DFT results

amorphous InGaZnO4, O atom (bonded to 2 In, 1 Ga and 1 Zn; 3.88 Å from the defect) at an O vacancy holding one H (charge -1; as H on metal; the missing O was bonded to 1 In, 1 Ga and 1 Zn; nearest metals In at 1.6 Å, Ga at 1.7 Å, Zn at 2.5 Å, Zn at 2.7 Å and Ga at 3.7 Å)
functional: DFT (r2SCAN)
remark: not checked against measurements; a learned potential made the glass; metals trap two of the electrons, and in HSE06 such forms are almost never as stable as charge +1; without the cell's charged background, about 0.2 eV higher per unit of positive charge; with the core hole its sign may differ
O 1s binding energy shift without final-state effects, relative to the O average in the defect-free film: -0.10 eV
initial-state contribution to the O 1s binding energy shift, referenced to the same atom with no defect present: -0.32 eV

amorphous indium gallium oxide with an atomic In:Ga ratio of 1:1, O atom (bonded to 2 In and 1 Ga; to 1 In and 2 Ga without the defect; 2.96 Å from the defect) at interstitial H (charge +1; as a hydroxyl; nearest metals Ga at 2.3 Å, Ga at 2.3 Å, Ga at 2.5 Å, Ga at 2.9 Å and In at 3.2 Å)
functional: DFT (r2SCAN)
remark: not checked against measurements; a learned potential made the glass; without the cell's charged background, about 0.2 eV higher per unit of positive charge; with the core hole its sign may differ
O 1s binding energy shift without final-state effects, relative to the O average in the defect-free film: -0.38 eV
initial-state contribution to the O 1s binding energy shift, referenced to the same atom with no defect present: -0.01 eV

a-InGaZnO (In:Ga:Zn = 2:2:1), O atom (bonded to 1 In and 2 Ga; 3.37 Å from the defect) at interstitial H (charge +1; as a hydroxyl; nearest metals Zn at 2.4 Å, In at 2.6 Å, In at 2.7 Å, Zn at 2.8 Å and Ga at 2.9 Å)
functional: DFT (r2SCAN)
remark: not checked against measurements; a learned potential made the glass; without the cell's charged background, about 0.2 eV higher per unit of positive charge; with the core hole its sign may differ
O 1s binding energy shift without final-state effects, relative to the O average in the defect-free film: 0.13 eV
initial-state contribution to the O 1s binding energy shift, referenced to the same atom with no defect present: -0.23 eV

amorphous In-Ga-Zn oxide (In:Ga:Zn = 1:1:2), O atom (bonded to 2 In, 1 Ga and 1 Zn; to 2 In and 1 Ga without the defect; 3.43 Å from the defect) at an O vacancy (charge +2; the missing O was bonded to 3 In and 1 Zn; nearest metals In at 2.1 Å, In at 2.2 Å, Zn at 2.4 Å, In at 2.8 Å and Zn at 3.5 Å)
functional: DFT (r2SCAN)
remark: not checked against measurements; a learned potential made the glass; includes a lasting rearrangement of the glass; without the cell's charged background, about 0.2 eV higher per unit of positive charge; with the core hole its sign may differ
O 1s binding energy shift without final-state effects, relative to the O average in the defect-free film: 0.15 eV
initial-state contribution to the O 1s binding energy shift, referenced to the same atom with no defect present: -0.14 eV

a-InGaZnO (In:Ga:Zn = 5:1:6), O atom (bonded to 3 In and 1 Zn; 3.18 Å from the defect) at an O vacancy (charge +2; the missing O was bonded to 1 In and 3 Zn; nearest metals Zn at 2.0 Å, In at 2.3 Å, Zn at 2.4 Å, Zn at 2.5 Å and In at 3.6 Å)
functional: DFT (r2SCAN)
remark: not checked against measurements; a learned potential made the glass; without the cell's charged background, about 0.2 eV higher per unit of positive charge; with the core hole its sign may differ
O 1s binding energy shift without final-state effects, relative to the O average in the defect-free film: 0.49 eV
initial-state contribution to the O 1s binding energy shift, referenced to the same atom with no defect present: 0.09 eV

a-InGaZnO (In:Ga:Zn = 5:1:3), O atom (bonded to 3 In; 3.27 Å from the defect) at an O vacancy (charge 0; the missing O was bonded to 3 In and 1 Zn; nearest metals In at 1.7 Å, In at 1.8 Å, In at 2.7 Å, Zn at 2.7 Å and In at 3.6 Å)
functional: DFT (r2SCAN)
remark: not checked against measurements; a learned potential made the glass; with the core hole its sign may differ
O 1s binding energy shift without final-state effects, relative to the O average in the defect-free film: -0.54 eV
initial-state contribution to the O 1s binding energy shift, referenced to the same atom with no defect present: -0.18 eV

a-InGaZnO (In:Ga:Zn = 4:2:3), O atom (bonded to 2 In and 2 Zn; 3.28 Å from the defect) at an O vacancy (charge +2; the missing O was bonded to 1 Ga and 2 Zn; nearest metals Zn at 2.0 Å, Ga at 2.1 Å, Zn at 2.3 Å, In at 3.5 Å and Ga at 3.6 Å)
functional: DFT (r2SCAN)
remark: not checked against measurements; a learned potential made the glass; without the cell's charged background, about 0.2 eV higher per unit of positive charge; with the core hole its sign may differ
O 1s binding energy shift without final-state effects, relative to the O average in the defect-free film: -0.11 eV
initial-state contribution to the O 1s binding energy shift, referenced to the same atom with no defect present: 0.42 eV

amorphous indium zinc oxide with an atomic In:Zn ratio of 1:3, O atom (bonded to 2 In and 2 Zn; 3.14 Å from the defect) at an O vacancy holding one H (charge +1; as H on metal; the missing O was bonded to 2 In and 1 Zn; nearest metals Zn at 1.8 Å, In at 2.1 Å, Zn at 2.7 Å, In at 2.7 Å and Zn at 2.9 Å)
functional: DFT (r2SCAN)
remark: not checked against measurements; a learned potential made the glass; includes a lasting rearrangement of the glass; without the cell's charged background, about 0.2 eV higher per unit of positive charge; with the core hole its sign may differ
O 1s binding energy shift without final-state effects, relative to the O average in the defect-free film: 0.17 eV
initial-state contribution to the O 1s binding energy shift, referenced to the same atom with no defect present: -0.04 eV